Calculated properties

alpha-Al2O3 (space group R-3c), Ga on Al's site next to interstitial O, charge -1, spin 1/2, about C1 symmetry, nucleus: Al with 7 O at 1.86 to 2.15 Å, 1.98 Å from the atom with the most spin, mean of 2 alike by r²SCAN on HSE06 geometries (remark: this charge is never the stable one) → quadrupole coupling eQVzz/h of ²⁷Al 2.14 MHz, net spin on the atom (in its Voronoi cell) -0.007 electrons
wurtzite AlN (space group P63mc), Li on Al's site next to S on N's site, charge 0, spin 1/2, about Cs symmetry, nucleus: Al with 4 N at 1.87 to 1.90 Å, 1.9 Å from the atom with the most spin, mean of 2 alike by PBEsol on HSE06 geometries → quadrupole coupling eQVzz/h of ²⁷Al 5.01 MHz, net spin on the atom (in its Voronoi cell) 0.000 electrons